Computed values

| crystal | symmetry | functional | electric field gradient Vzz at Mg [×10²¹ V/m²] | electric field gradient asymmetry η at the magnesium nucleus | modulus of the magnesium nuclear quadrupole coupling e²Qq/h [MHz] | highest-frequency Mg NQR line [MHz] |
|---|---|---|---|---|---|---|
| Bi4MgTe7 | P-3m1 | r2SCAN+rVV10 | 0.135 | 0.00 | 0.651 | 0.195 |